Task: estimate the mBJ result for InGe3O6H3 [R3m].
Answer: effective mass of electrons 1.27 m_0

Q: What does MVS give for Fe5Co2Pt [R3m]?
A: The calculated energy band gap is 0.00 eV.

Task: estimate the PET-OMat-S (machine-learned potential) result for Mo3Pt5 [P4/mmm] (remark: without LO-TO splitting).
Answer: highest Γ-point phonon frequency 222 cm⁻¹

Task: estimate the r²SCAN result for Cd2Hg2SeTe3 [P1].
Answer: formation energy per atom -0.39 eV atom⁻¹

Task: estimate the HSE result for Mg3CdPbSeTe4 [Cm] (at the lattice parameters of Mg3CdHgSeTe4).
Answer: calculated energy band gap 2.10 eV

Task: estimate the AM05 result for Pb2RuTaO6 [P4/mmm] (biaxially strained by +1% in the (110) plane).
Answer: calculated energy band gap 0.00 eV

Q: What does GGA-PBEsol give for SnPd2Cu [P4/mmm]?
A: The K_0 is 167 GPa.

Q: What does MACE-MPA-0 (machine-learned potential) give for CdBi2S4 [C2/m]?
A: The isotropic shear modulus μ (Hill approximation) is 10.62 GPa, the Young's modulus (Voigt–Reuss–Hill average) is 28.26 GPa, the ν_VRH is 0.330, the longitudinal acoustic velocity (polycrystalline average) is 2.615 km s⁻¹, the S-wave velocity of the polycrystalline material is 1.317 km s⁻¹ and the elastic-constant Debye temperature T_D is 149.4 K.

Q: What does HSE06+D3 give for Ti2I5Br [Amm2] (biaxially strained by +1% in the (001) plane)?
A: The volume per atom is 36.9 Å³ per atom.

Task: estimate the r²SCAN result for Ca2MgNi4Al3 [P-4m2] (+1.6% strain along the [001] axis, no transverse cell relaxation) (remark: doubtful).
Answer: density of states within about 0.2 eV of the Fermi energy 0.576 states/eV per atom

Task: estimate the MVS result for ReFe [C2/m].
Answer: density of states within about 0.2 eV of the Fermi energy 1.021 states/eV per atom and Fermi-surface average of v_F 3.454 10⁵ m/s

Q: What does r²SCAN give for MgCd4SeTe4 [R3m]?
A: The calculated energy band gap is 0.97 eV.

Q: What does GGA-PBEsol give for Ag7Zn3 [C2/m] (-1% biaxial strain in the (001) plane)?
A: The density of states within about 0.2 eV of the Fermi energy is 0.245 states/eV per atom, the strain energy per atom is 1.321 meV/atom and the mean in-plane stress (negative in compression) is -1.337 GPa.

Task: estimate the DFT-LDA result for CaCoAs2 [P4/nmm] (at a pressure of 6 GPa).
Answer: density of states within about 0.2 eV of the Fermi energy 0.697 states/eV per atom

Task: estimate the rVV10 result for Ag2S3 [R-3m] (at a pressure of 7.5 GPa).
Answer: density of states within about 0.2 eV of the Fermi energy 0.451 states/eV per atom

Q: What does HSEsol give for MgAuSn2 [Cmcm]?
A: The density of states within about 0.2 eV of the Fermi energy is 0.322 states/eV per atom.

Q: What does r2SCAN+rVV10 give for scandium sesquitelluride [R-3c]?
A: The hole eff. mass (directional harmonic avg.) is 0.186 m_0.

Q: What does HSE give for V7InN2 [P4/mmm]?
A: The calculated energy band gap is 0.00 eV.

Q: What does HSE give for SrAg5 [F-43m]?
A: The K_0 is 59 GPa.

Task: estimate the PBEsol+DMFT result for Sc3Ti2N4 [R-3m].
Answer: calculated energy band gap 0.00 eV

Q: What does r2SCAN+D3(BJ) give for C12H10CuN12 [P-1] (biaxially strained by +1.5% in the (001) plane)?
A: The longest H bond length in the first coordination shell is 1.083 angstrom and the out-of-plane strain ε_⊥ for the (001) orientation is -1.196 %.

Q: What does PET-OMAD-S (machine-learned potential) give for AuCu2Al [F-43m] (remark: without LO-TO splitting)?
A: The highest Γ-point phonon frequency is 256 cm⁻¹.

Task: estimate the GGA-PBEsol result for Mn6GaGe [P-6m2].
Answer: magnetic moment per atom 0.93 μ_B/atom

Task: estimate the GGA-PBEsol result for Ca2Au2Ag3 [C2/m].
Answer: formation energy per atom -0.44 eV atom⁻¹

Task: estimate the r²SCAN result for HfTiCSi [R3m].
Answer: lattice constant a 3.183 angstrom, unit-cell edge length c 19.57 angstrom, density 7.729 g/cm3 and ⟨d_NN⟩ 2.316 angstrom

Q: What does DFT-LDA give for Cd3Zn2S2Te3 [Imm2]?
A: The calculated direct gap E_g,dir is 0.624 eV.

Task: estimate the PET-OMat-S (machine-learned potential) result for MoTiGaC [P-3m1].
Answer: volume per atom 13.5 Å³ per atom

Q: What does DFT-LDA give for LiNbIrAl [P4222] (remark: doubtful: it includes the strain energy of another functional's geometry)?
A: The energy relative to the F-43m ordering is 369.5 meV/atom.

Q: What does HSE give for Pb3Zn2S2Te3 [Imm2]?
A: The calculated direct gap E_g,dir is 1.054 eV.

Q: What does PET-MAD-S 1.6 (machine-learned potential) give for Ga4In3P5As2 [R3m] (+1.5% biaxial strain in the (0001) plane)?
A: The strain energy per atom is 4.640 meV/atom and the mean in-plane stress (negative in compression) is 2.085 GPa.

Task: estimate the r²SCAN result for L12 FePd3 (at a pressure of 2.5 GPa).
Answer: density of states within about 0.2 eV of the Fermi energy 0.541 states/eV per atom, spin polarization near E_F -49.41 % and maximum site-projected spin moment 3.567 μ_B
Measurements on FePd3 (Cu3Au type, Pm-3m) at ambient pressure find an ordered moment of 2.7 μB (for Fe).

Task: estimate the HSE result for ZrNi2In3 [P6/mmm].
Answer: density of states within about 0.2 eV of the Fermi energy 0.319 states/eV per atom